At the r2SCAN level, NbMn2 (space group P63/mmc) (remark: metallic, and in good metals electrons carry most of the heat) shows a K/G of 1.12, a longitudinal speed of sound of 5.66 km/s, a transverse acoustic velocity of 3.61 km/s, a v_m of 3.97 km/s, a Debye temperature θ_D of 483 K and a glass limit of κ_lat of 1.2 W/m-K.
At the r2SCAN level, Ta3Ni2Si (space group Fd-3m) (remark: metallic, and in good metals electrons carry most of the heat) shows a κ_e (Wiedemann–Franz, 300 K) of 2.8 W/m-K, a K/G of 2.93, a longitudinal speed of sound of 4.91 km/s, a transverse acoustic velocity of 2.38 km/s, a v_m of 2.67 km/s, a Debye temperature θ_D of 328 K and a glass limit of κ_lat of 0.91 W/m-K.
At the r2SCAN level, Sr2Ag4Sn3Sb (space group P-4m2) shows a minimum Ag–Sn interatomic distance of 2.70 Å, a minimum Ag–Sb interatomic distance of 2.86 Å and a minimum Sr–Sn interatomic distance of 3.58 Å.
According to r2SCAN, Ta6Mo5Ir (space group Immm) has an ε_2^inter(3 eV) of 20 and an ε_2^inter(5 eV) of 15.
At the r2SCAN level, the 119Sn Mössbauer spectrum of NiSn₂Te₂F₂ (space group P-4m2) shows a Sn isomer shift relative to CaSnO₃ or SnO₂ of 3.99 mm/s, an electric quadrupole splitting at the tin nucleus of -0.57 mm/s, an EFG tensor eigenvalue V_zz for Sn of 6.66 ×10²¹ V/m² and an asymmetry parameter η of the Sn EFG tensor of 0.44.
According to r2SCAN, AgPoF₆ (space group Fm-3m) has a density of states at the Fermi level with spin-orbit coupling of 0.17 per eV per atom.
At the r²SCAN+rVV10 level, CsBeInI₄ (space group P2₁/m) shows an atomic volume of 39.0 Å³/atom.
According to r2SCAN, MgRuTeO₆ (space group P4₂nm) has a mean Ru spin moment together with the spin it induces in its surroundings of 2 μ_B.